First-principles data

| compound | space group | case | method | remark | surface energy [J/m²] |
|---|---|---|---|---|---|
| tetragonal Sn4Cu | P4/nbm | (100) facet, 9.4 Å film | HSE06 | doubtful: it includes the strain energy of another functional's geometry | 0.56 |
| RhCo2Ni | I4/mmm | (100) surface, 5.4 Å film | r2SCAN | - | 2.34 |
| monoclinic CdPb3SSe3 | Cm | (010) facet, 6.3 Å film | HISS | doubtful: it includes the strain energy of another functional's geometry | 0.41 |
| tetragonal CuNiV2 | P4/mmm | (110) facet, 5.3 Å film | r2SCAN | - | 2.58 |
| tetragonal ZnAg4Ca5 | P4/mmm | (101) facet, 7.2 Å film | HSEsol | doubtful: it includes the strain energy of another functional's geometry | 0.77 |
| monoclinic Ca4O3F2 | C2/m | (110) facet, 12.6 Å film | HSE06 | - | 1.47 |
| monoclinic Ag3O4 | P2_1/c | (010) facet, 9.2 Å film | vdW-DF-C09 | - | 1.22 |
| orthorhombic MoTaSi | Ima2 | (010) facet, 12.0 Å film | r2SCAN | - | 3.11 |
| hexagonal Cu2Ti | P6_3/mmc | (10-10) facet, 4.2 Å film | r2SCAN | - | 1.85 |
| orthorhombic CaKClBr2 | Cmcm | (100) facet, 8.4 Å film | PBEsol | - | 0.35 |
| tetragonal SnV7 | I4/mmm | (100) facet, 6.4 Å film | HSE06 | doubtful: it includes the strain energy of another functional's geometry | 2.58 |
| tetragonal V5Sb4 | I4/m | (110) facet, 6.9 Å film | optPBE-vdW | doubtful: it includes the strain energy of another functional's geometry | 0.58 |
| α-UB2C | - | (001) facet, 12.2 Å film | HSE06 | doubtful: it includes the strain energy of another functional's geometry | 3.30 |
| orthorhombic PtRb2As2 | Cmcm | (100) facet, 13.2 Å film | PBEsol | - | 0.27 |
| monoclinic Ni2Ge3O8 | C2/m | (100) facet, 4.7 Å film | HSE06 | - | 0.56 |
| monoclinic RuK2Br6 | C2/m | (110) facet, 11.7 Å film | vdW-DF | doubtful: it includes the strain energy of another functional's geometry | 0.17 |
| monoclinic MoNbTaP3 | Cm | (010) facet, 9.8 Å film | HSE06 | doubtful: it includes the strain energy of another functional's geometry | 2.70 |
| cubic RuBa2NaO6 | Fm-3m | (110) facet, 11.6 Å film | HSE06 | doubtful: it includes the strain energy of another functional's geometry | 0.34 |
| NbV5 | P-3m1 | (10-10) surface, 3.7 Å film | r2SCAN | - | 2.78 |
| rhombohedral Zn2Zr3La2 | R3m | (11-20) facet, 12.7 Å film | r2SCAN+SOC | doubtful: it includes the strain energy of another functional's geometry | 1.22 |
| SrLa2Ag | P4mm | (110) surface, 10.6 Å film | PET-OMAD-S (machine-learned potential) | - | 0.52 |
| tetragonal In2BaTe4 | P4/nbm | (101) facet, 8.1 Å film | LDA | doubtful: it includes the strain energy of another functional's geometry | 0.53 |
| HfPt2Cu | Pmmn | (001) surface, 9.6 Å film | PBEsol | - | 1.69 |
| Hf2WTiC4 | R3m | (11-20) surface, 6.3 Å film | r2SCAN | - | 3.33 |
| cubic FeTa | Pm-3m | (110) facet, 4.3 Å film | LDA | - | 2.48 |
| cubic Ir2MnHf | Fm-3m | (110) facet, 6.7 Å film | PBEsol | - | 2.20 |
| tetragonal CoCaSi | P4/nmm | (100) facet, 5.8 Å film | HSE06 | doubtful: it includes the strain energy of another functional's geometry | 1.41 |
| monoclinic TaZrO4 | P2_1/c | (001) facet, 7.9 Å film | HSE06 | doubtful: it includes the strain energy of another functional's geometry | 1.32 |
| orthorhombic TlAg2AsS4 | I222 | (010) facet, 16.9 Å film | SCAN+rVV10 | doubtful: it includes the strain energy of another functional's geometry | 0.29 |
| HfTiN2 | P63/mmc | (11-20) surface, 7.7 Å film | mBEEF | doubtful: it includes the strain energy of another functional's geometry | 2.55 |
| BaIrIn2 | R3m | (11-20) surface, 9.3 Å film | HSEsol | doubtful: it includes the strain energy of another functional's geometry | 0.84 |
| trigonal ZnHgMg2S4 | P3m1 | (11-20) facet, 9.9 Å film | PBEsol+D3(BJ) | doubtful: it includes the strain energy of another functional's geometry | 0.73 |